First-principles data

| Crystal | Symmetry | Method | Result |
|---|---|---|---|
| tetragonal BiEu2K2Sb | #99 | r2SCAN+rVV10 shifted to the HSE06 gap | n⊥c (λ = 589 nm) 2.17; refractive index nc at 589 nm 2.46 |
| TlCoNbS3 | P21/m | r2SCAN shifted to the HSE06 gap | refractive index at 589 nm in a direction 10° from the a axis 3.26; nb(589 nm) 3.74; 589 nm index of refraction with vibration direction nearly normal to (001) 4.03 |
| NZP-type CsHf2O12P3 | - | r2SCAN shifted to the HSE06 gap | n⊥c (λ = 589 nm) 1.68; refractive index nc at 589 nm 1.70 |
| monoclinic Be2F7Na2 | #12 | r2SCAN shifted to the HSE06 gap | nb(589 nm) 1.30; n (λ = 589 nm, E at 41° to c) 1.33; refractive index at 589 nm in a direction 32° from the a axis 1.63 |